{"formula": "vacuum-separated Hf0.5Zr0.5O2 (101) slab containing 6 cation planes and constructed from the tetragonal structure (space group P42/nmc)", "case": "(hkl) relative to a 3.6 Å × 3.6 Å × 5.2 Å cell, planes alternately Hf and Zr, adsorbate-free, 2 Lu on Hf sites with 1 V_O per 45 Å² cell, dopants in the first cation layer", "xc": "r2SCAN+rVV10", "remark": "not checked against measurements; the doped film is only metastable", "average effective coordination number of Lu": 6.1, "mean Lu bond distance [Å]": 2.247, "average Bader charge of Lu [e]": 2.15, "shortest interatomic distance d(Lu–Lu) [Å]": 3.61, "shortest Lu–V_O distance [Å]": 2.22, "mean change of the bond vectors well away from the dopants [Å]": 0.01}